* C$_{17}$H$_{10}$N$_5$O$_8$S$_4$ (P$\bar{1}$): optB86b-vdW (remark: doubtful) electron effective mass 6.79 electron masses
* LaIr$_2$Ga$_2$ (I4/mmm): SOGGA calculated band gap 0.0 eV
* Mg$_3$Zr$_2$TaZn$_3$Sn$_3$ (P$\bar{1}$), P$\bar{1}$ ordering, 44% unlike pairs: PET-OMAD-S (machine-learned potential) formation energy -0.2 eV per atom
* LiLa$_2$FeO$_6$ (R$\bar{3}$), uniaxial strain ε = +0.75% along [0001]: HISS (remark: not the ground state) calculated band gap 3.0 eV
* L12 Ni$_3$Si, strained +2.4% in shear between [110] and [001]: DFT (r2SCAN) mean distance to the nearest neighbour 2.429 Å, shortest distance from Si to its first shell of neighbours 2.429 Å, longest distance from Si to its first shell of neighbours 2.471 Å
* BaIn$_4$Sb$_2$ (C2/m): DFT (r2SCAN) density of states within about 0.2 eV of the Fermi level 0.260 states/eV per atom
* Au4MnSe4 (I-42m): r2SCAN+rVV10 volume 23 Å³ per atom
* SrPb$_3$Zr$_2$S$_4$Te$_4$ (Amm2), fixed Ba$_3$SrZr$_2$S$_4$Te$_4$ cell: DFT (PBEsol) (remark: doubtful: the gap is so narrow that the bands may be inverted) electron effective mass 0.25 electron masses